First-principles data

We ran MACE-MPA-0 (machine-learned potential) on IrHfLiGe (F-43m, no. 216) and found that its polycrystalline longitudinal elastic wave velocity v_l is 4.903 km s⁻¹, its transverse sound velocity v_t of the polycrystalline aggregate is 2.370 km s⁻¹ and its Θ_D (elastic) is 320.5 K.
When Fe4MnV5 (P4/mmm, no. 123) is calculated with r²SCAN (remark: doubtful), the polycrystalline longitudinal elastic wave velocity v_l is 5.982 km s⁻¹, the transverse sound velocity v_t of the polycrystalline aggregate is 3.821 km s⁻¹ and the Θ_D (elastic) is 532.0 K.
When PtCoMnMg (F-43m, no. 216) is calculated with MACE-MPA-0 (machine-learned potential), the polycrystalline longitudinal elastic wave velocity v_l is 4.666 km s⁻¹, the transverse sound velocity v_t of the polycrystalline aggregate is 2.279 km s⁻¹ and the Θ_D (elastic) is 315.8 K.
When SiP2 (Pa-3) (on the lattice of GeP2) is calculated with SevenNet-0 (machine-learned potential), the polycrystalline longitudinal elastic wave velocity v_l is 5.923 km s⁻¹, the transverse sound velocity v_t of the polycrystalline aggregate is 3.404 km s⁻¹ and the Θ_D (elastic) is 428.7 K.
When PdLuLiGe (F-43m, no. 216) is calculated with MACE-MPA-0 (machine-learned potential), the polycrystalline longitudinal elastic wave velocity v_l is 4.126 km s⁻¹, the transverse sound velocity v_t of the polycrystalline aggregate is 2.077 km s⁻¹ and the Θ_D (elastic) is 271.6 K.
When IrW3 (Pm-3n, no. 223) is calculated with MACE-MPA-0 (machine-learned potential), the polycrystalline longitudinal elastic wave velocity v_l is 5.246 km s⁻¹, the transverse sound velocity v_t of the polycrystalline aggregate is 2.394 km s⁻¹ and the Θ_D (elastic) is 323.7 K.
When Cu4La3Si4 (I-43m, no. 217) is calculated with SevenNet-l3i5 (machine-learned potential), the polycrystalline longitudinal elastic wave velocity v_l is 4.223 km s⁻¹, the transverse sound velocity v_t of the polycrystalline aggregate is 1.972 km s⁻¹ and the Θ_D (elastic) is 247.0 K.
We ran SevenNet-l3i5 (machine-learned potential) on KZnCl3 (Pm-3m) and found that its polycrystalline longitudinal elastic wave velocity v_l is 4.446 km s⁻¹, its transverse sound velocity v_t of the polycrystalline aggregate is 2.398 km s⁻¹ and its Θ_D (elastic) is 274.1 K.
When NiPtCo2Ru4 (Amm2, no. 38) is calculated with r²SCAN, the polycrystalline longitudinal elastic wave velocity v_l is 5.816 km s⁻¹, the transverse sound velocity v_t of the polycrystalline aggregate is 3.112 km s⁻¹ and the Θ_D (elastic) is 441.8 K.
We ran GGA-PBEsol on Sr2Ag2SeTeF2 (Cmm2) and found that its polycrystalline longitudinal elastic wave velocity v_l is 3.757 km s⁻¹, its transverse sound velocity v_t of the polycrystalline aggregate is 1.991 km s⁻¹ and its Θ_D (elastic) is 241.5 K.
We ran PET-OMat-S (machine-learned potential) on pyrite-type germania and found that its polycrystalline longitudinal elastic wave velocity v_l is 8.065 km s⁻¹, its transverse sound velocity v_t of the polycrystalline aggregate is 4.664 km s⁻¹ and its Θ_D (elastic) is 740.2 K. When GeO2 (amorphous) is measured, the longitudinal speed of sound is 3.61 km/s (290 K) and the Debye temperature is 309 K (low-temperature limit). When GeO2 (rutile, P42/mnm) is measured, the transverse speed of sound is 4.9 km/s (298 K).
When CeIr3B (Pm-3m) is calculated with SevenNet-l3i5 (machine-learned potential), the polycrystalline longitudinal elastic wave velocity v_l is 4.014 km s⁻¹, the transverse sound velocity v_t of the polycrystalline aggregate is 1.564 km s⁻¹ and the Θ_D (elastic) is 210.8 K.
We ran r²SCAN on Ni2NbMg (Fm-3m, no. 225) and found that its polycrystalline longitudinal elastic wave velocity v_l is 5.805 km s⁻¹, its transverse sound velocity v_t of the polycrystalline aggregate is 2.886 km s⁻¹ and its Θ_D (elastic) is 401.2 K.
When L12 PdCu3 (Pm-3m) is calculated with PET-MAD-S 1.6 (machine-learned potential), the polycrystalline longitudinal elastic wave velocity v_l is 4.586 km s⁻¹, the transverse sound velocity v_t of the polycrystalline aggregate is 2.337 km s⁻¹ and the Θ_D (elastic) is 337.2 K. Experimentally, PdCu3 (disordered fcc (A1), Fm-3m) has a Debye temperature of 323 K (calorimetric).
When NiMn5Fe6 (Immm, no. 71) is calculated with GGA-PBEsol (remark: doubtful), the polycrystalline longitudinal elastic wave velocity v_l is 6.823 km s⁻¹, the transverse sound velocity v_t of the polycrystalline aggregate is 4.045 km s⁻¹ and the Θ_D (elastic) is 611.2 K.
When NbSnBaNaO6 (F-43m, no. 216) is calculated with MACE-MPA-0 (machine-learned potential), the polycrystalline longitudinal elastic wave velocity v_l is 6.790 km s⁻¹, the transverse sound velocity v_t of the polycrystalline aggregate is 3.897 km s⁻¹ and the Θ_D (elastic) is 538.0 K.